Simulation summary

Task: estimate the r²SCAN+rVV10 result for FePd₈CuNi [Cm] (remark: doubtful: it includes the strain energy of another functional's geometry).
Answer: excess enthalpy over a mechanical mixture of C2/m FePd₈Cu₂ and C2/m FePd₈Ni₂ 1.931 meV per atom